First-principles data

Q: What does r2SCAN give for the Be_Al–Hf_Al pair in w-aluminum nitride (charge +1, C1 symmetry, atom: the defect's Be, with 3 N as neighbours)?
A: The single-atom (Einstein) wavenumber (stiffest axis, with all other atoms held) is 683 cm-1, the single-atom (Einstein) wavenumber (middle axis, with all other atoms held) is 630 cm-1 and the single-atom (Einstein) wavenumber (softest axis, with all other atoms held) is 449 cm-1.